When the recoil ejection of Cu from the surface of initially bare Cu(111), then modified (added Cl: 9.1 per nm²) (kick along the outward normal to the Cu atom, which has 9 Cu-Cu and 3 Cu-Cl bonds to the surface and lies 1.60 Å below the highest atom, 0.66 nm² cell at 0 K, one trajectory after a recoil of 7.485 eV) is calculated with r2SCAN molecular dynamics, the magnetic moment within the Cu's atomic spheres (at 10.59 fs) is 0.00 μB, the magnetic moment within the Cu's atomic spheres (at 22.43 fs) is 0.00 μB, the magnetic moment within the Cu's atomic spheres (at 35.12 fs) is 0.00 μB, the magnetic moment within the Cu's atomic spheres (at 45.98 fs) is 0.00 μB, the magnetic moment within the Cu's atomic spheres (at 59.4 fs) is 0.00 μB and the magnetic moment within the Cu's atomic spheres (at 71.32 fs) is 0.00 μB.